DFT results

PBEsol predicts that Fe<sub>5</sub>Co<sub>3</sub> (Im-3m) has a net magnetization of 2.28 μB/atom.
PBE gives PtCoPd (I4mm) a net magnetization of 0.87 μB/atom.